DFT results

YF3 (010)/BaSe (100) by r2SCAN+rVV10 → work of separation 0.405 J/m², shortest distance across 2.69 Å, interface dipole 0.470 eV
Fm-3m K2Te(110) on Pm-3m PbTiO3(100), fit 2 by r2SCAN+rVV10 → work of separation 0.666 J/m², shortest distance across 2.65 Å, interface dipole -0.421 eV
P42/mnm TiO2(100) on Pnma Mg2SiO4(100) by r2SCAN+rVV10 → work of separation 1.66 J/m², shortest distance across 1.94 Å, interface dipole 2.61 eV
bilayer LiTa2S4 by r2SCAN+rVV10 (remark: this method failed a lab check: work of separation) → work of separation 0.407 J/m²
MgBr2 (0001)/BeS (111)A, lattice match 4 by r2SCAN+rVV10 → work of separation 0.214 J/m², shortest distance across 3.34 Å, interface dipole -0.130 eV
TiO2 (112) [I41/amd]/SrSb2O6 (10-12), lattice match 3 by r2SCAN+rVV10 → work of separation 1.08 J/m², shortest distance across 1.96 Å, interface dipole 0.970 eV
SnS2 (0001)/Cu2CdGeS4 (010) by r2SCAN+rVV10 → work of separation 0.345 J/m², shortest distance across 2.31 Å, interface dipole 0.250 eV
P63/mmc Hf(0001) on F-43m BAs(111)B, fit 2 by r2SCAN+rVV10 (remark: this method failed a lab check: work of separation) → work of separation 3.96 J/m²
CaTe (100)/BaTe (100) by r2SCAN+rVV10 → work of separation 0.341 J/m², shortest distance across 3.53 Å, interface dipole 0.224 eV
Ho (0001)/AlN (0001)B, lattice match 2 by r2SCAN+rVV10 (remark: this method failed a lab check: work of separation) → work of separation 3.69 J/m²
BaZrO3 (110)/Ge (110), lattice match 2 by r2SCAN+rVV10 → work of separation 1.30 J/m², shortest distance across 1.89 Å, interface dipole -1.03 eV
V3Si (100)/TiN (100) by r2SCAN+rVV10 → work of separation 2.63 J/m², shortest distance across 1.91 Å, contact potential 0.896 eV